Simulation summary

ωB97M-V//ωB97X-D3(BJ) predicts that dissociative electron ionisation of an isolated WCl3Br2 molecule into WCl3Br⁺, atomic bromine and 2 outgoing electrons (remark: not checked against measurements) has a 0 K thermochemical threshold energy of 10.07 eV.